Computed values

GeSi4C in P3m1, (11-20) surface, 3.6 Å film | DFT (LDA) | conduction band minimum below the vacuum level 4.47 eV
S1 Se1 Sn1 in No. 156, isolated sheet, 2 layers | DFT-HSE06 | conduction band minimum below the vacuum level 4.90 eV